1. wurtzite gallium nitride [P63mc], gallium–nitrogen divacancy, charge +3, spin 3/2, about Cs symmetry, nucleus: Ga with 4 N at 1.93 to 1.95 Å, 1.94 Å from the atom with the most spin, mean of 2 alike: DD-PBE0 on HSE06 geometries (remark: a state with opposed spins is lower; the ground state is unsure; the isotropic part lacks core polarization) isotropic hyperfine parameter a(⁶⁹Ga) -32.2 MHz, anisotropic part (A∥ − a_iso)/2 of the ⁶⁹Ga hyperfine interaction -0.40 MHz